HSE06+D3(BJ) run on Hf4SnSe8Te2 (P3m1, No. 156), As atom occupying a Te lattice site (site 1 of 2), 1 out of 6 finished: electronic density of states near the Fermi level (within about 0.4 eV) = 0.081 states/eV per atom
r2SCAN run on BaPdGa (P63/mmc, No. 194), neutral Ba vacancy defect, calculated in a cell of 24 atoms finished: electronic density of states near the Fermi level (within about 0.4 eV) = 0.721 states/eV per atom
r2SCAN+D3(BJ) run on TeBiCl (Cmc21, No. 36) finished: direction-averaged hole mass mh (harmonic mean) = 0.843 m₀
HSE06 run on AlB2-type magnesium diboride (P6/mmm, No. 191) finished: computed electronic band gap = 0.00 eV; vs experiment: band gap = 0 eV (a metal, no gap)
rev-vdW-DF2 run on SnP2O6F2 (P-3, No. 147), sheet, thickness 1 layer finished: CBM depth below vacuum = 4.38 eV
PBEsol run on potassium orthovanadate (I-42m, No. 121), (100) surface plane, 5.6 Å thin film finished: CBM depth below vacuum = 0.86 eV
HSE06 run on NaNbS6 (Cc, No. 9) finished: lattice constant a = 7.641 Å, unit cell dimension b = 12.99 Å, cell parameter along the c axis = 7.172 Å
r2SCAN+SOC run on ScZr4N5 (I4/m, No. 87), (110) surface plane, 20.3 Å thin film finished: workfunction = 2.17 eV
r2SCAN run on Nb4Ru5Co (C2/m) finished: electronic density of states near the Fermi level (within about 0.2 eV) = 0.535 states/eV per atom
PET-OMat-S (machine-learned potential) run on Hf4Fe4Ir2Rh2AlIn3 (Fmm2) finished: isotropic shear modulus μ (Hill approximation) = 84.43 GPa, E_Hill = 217.4 GPa, largest normal-mode wavenumber at the simulation cell's Brillouin-zone center = 287.7 cm^-1, formation energy referenced to the P-4m2 phases of Hf2Fe2IrRhAl2 and Hf2Fe2IrRhIn2 = 3.219 meV atom⁻¹, polycrystalline Poisson's ratio ν (Hill average) = 0.287, longitudinal sound velocity vl (polycrystalline) = 4.759 km s⁻¹
PBEsol run on TiNb5 (Cmmm, No. 65) finished: volume = 17.3 A^3/atom
r2SCAN+rVV10 run on Ca2PtO4 (Pbam, No. 55) finished: volume = 12.4 A^3/atom
r2SCAN run on hafnium digermanide (Cmcm, No. 63), (100) surface plane, 5.7 Å thin film (remark: doubtful: the cell's symmetry or starting geometry may have kept it from a lower structure) finished: γ_surf = 1.79 J m-2
MS-B86bl run on Y3BiTe2 (C2/m, No. 12), (100) surface plane, 12.3 Å thin film finished: workfunction = 3.08 eV
HSEsol run on Ba2Au (I4/mcm), (100) surface, 3.9 Å film (remark: doubtful: it includes the strain energy of another functional's geometry) finished: γ_surf = 0.42 J m-2
HISS+SOC run on SiSe2 (Ibam), Sn substituting for Si, 10% Sn finished: computed largest energy gap near the Fermi level = 3.076 eV, computed energy separation between the highest filled and lowest empty states = 3.076 eV; vs experiment: undoped SiSe2 (phase not stated): band gap = 2.4 eV
PET-OMat-S+D3(BJ) (machine-learned potential) run on Cd2Zn3S3Se2 (R3m, No. 160) finished: volume = 22.9 A^3/atom
r2SCAN+D3(BJ) run on Pt3TeSe4S (Cm, No. 8) finished: density = 9.137 g/cm^3, nearest-neighbor distance averaged over all atoms = 2.492 Å, lattice constant a = 12.34 Å, unit cell dimension b = 3.752 Å, cell parameter along the c axis = 8.412 Å, conventional-cell β = 98.13 deg
EAM (force field) run on Fe5AgPt3Ni (Pmm2, No. 25) (remark: doubtful: the cell and its end members may not have kept one structure) finished: formation energy referenced to the Pmmm phases of Fe5Pt4Ni and Fe5Ag4Ni = 30.2 meV atom⁻¹
SOGGA run on Mo2Co3Si4 (Imm2, No. 44), (010) surface plane, 11.6 Å thin film finished: electronic density of states near the Fermi level (within about 0.2 eV) = 0.398 states/eV per atom
HSE06 run on ordered Mg0.5Hg0.5S (Cm, No. 8) (remark: doubtful: it includes the strain energy of another functional's geometry) finished: enthalpy of formation = -0.86 eV/atom
r2SCAN run on YCu4In (F-43m, No. 216), Ga atom occupying an In lattice site, 1 out of 4 finished: lattice constant a = 7.149 Å, average nearest-neighbor distance at the 16-coordinate dopant site = 2.979 Å, change in average atomic volume = -1.291 %
rev-vdW-DF2 run on SrPd2ZnAl (I-4m2), (100) surface, 6.3 Å film finished: workfunction = 3.85 eV
HSE06 run on BaAu2VSe4 (I222, No. 23), (001) surface plane, 8.3 Å thin film (remark: doubtful: this k-mesh is coarse for a metal) finished: ionisation energy = 5.87 eV
r2SCAN run on NaCaCoH6 (F-43m, No. 216), (110) surface plane, 7.3 Å thin film finished: γ_surf = 0.67 J m-2
PET-OMAD-S (machine-learned potential) run on Nb6WPt (I4/mmm, No. 139) finished: lowest ω_opt(Γ) (< 0 if imaginary) = 93.55 cm^-1
HISS run on KScSe2 (R-3m, No. 166), (11-20) surface plane, 9.9 Å thin film finished: CBM depth below vacuum = 2.41 eV
HSE06 run on Pb5SnSSe5 (P1), neutral S-on-Se antisite (site 3 of 5), 36-atom cell finished: average outward relaxation of the first-neighbor shell around the defect = -0.048 Å, largest displacement magnitude among host-lattice atoms = 0.114 Å
PBEsol run on Ba2ZrSnO6 (P4/mmm), neutral O vacancy (next to 2 Zr), 30-atom cell, from the pure elements finished: E_form = 6.68 eV
PBEsol run on MnCoAlB2 (Amm2, No. 38) finished: electronic density of states near the Fermi level (within about 0.2 eV) = 0.558 states/eV per atom, isotropic shear modulus μ (Hill approximation) = 130.6 GPa, E_Hill = 330.1 GPa, polycrystalline Poisson's ratio ν (Hill average) = 0.264, longitudinal sound velocity vl (polycrystalline) = 8.181 km s⁻¹, transverse wave speed cT in a polycrystalline solid = 4.636 km s⁻¹
PBEsol run on Fe3Co2Pt (P-3m1, No. 164) finished: net magnetization = 2.05 μB/atom
DD-RSH-CAM run on lithium strontium orthosilicate (I-42m, No. 121), neutral Si vacancy defect, calculated in a cell of 32 atoms finished: computed energy separation between the highest filled and lowest empty states = 5.246 eV, total spin moment per cell = 4 Bohr magnetons, largest atomic spin magnetic moment = 0.779 Bohr magnetons